compound	system	theory	remark	result
OH-terminated α-cristobalite SiO$_{2}$(101), 4.9 single SiOH/nm²	reaction O-Fe(C5H5)* + NH3 → O-Fe(NH2)* + CpH (co-reactant's ligand exchange; following O-H* + FeCp2 → O-Fe(C5H5)* + CpH; the grafted Fe is bonded to one O and one OH of the surface), 1.63 nm² supercell	r2SCAN+rVV10	this method missed its lab check on barriers; a lower path may exist	activation energy from the adsorbed state 1.52 eV; E$_{TS}$ − E(separated reactants) 0.56 eV; reverse barrier from the adsorbed products 0.99 eV; effective energy barrier including the desorption step (largest climb from any state to any later state) 1.69 eV
wurtzite-type AlN with calcium substituted on 16.7% and silicon on 16.7% of the cation sites	ε = -1% (biaxial), (0001) film, Al$_{32}$Ca$_{8}$Si$_{8}$N$_{48}$ SQS supercell, collective wurtzite-to-wurtzite inversion via the layered-hexagonal geometry	HSE06 on r2SCAN+rVV10 geometries	-	computed band gap (at the transition state) 3.23 eV
polar orthorhombic (Pca21) ZrO2 with uncompensated vacancies on 1.56% of the O sites	(111) film at -2% biaxial strain, Zr32O63 cell, uniform polarization reversal with the polar and spacer layers swapping roles	HSE06 on r2SCAN+rVV10 geometries	not checked against measurements	ferroelectric switching barrier 27.3 meV per formula unit
Ni/Pt(100), single adatom at a close-packed step	-	PBEsol	the same calculation in r2SCAN+rVV10 missed its lab check on metal adatoms	adatom binding energy at the foot of the step, relative to the free atom (negative if bound) -5.272 eV